DFT results

Crystal; Symmetry; System; Method; Result
Rb3Ge3Br2ClI6; Cm; -; DFT-PBEsol; calculated electronic band gap 0.51 eV
Ni3Sn4(001) surface; C2/m, #12; 15.0 Å thick layer; DFT-PBEsol; workfunction 4.36 eV